DFT results

Crystal & Symmetry & System & Method & Theoretical smallest direct gap [eV] \\
\hline
tetragonal MgCdS2(110) surface & P4/mmm, #123 & 10.6 Å thick film & DFT-PBEsol & 1.350 \\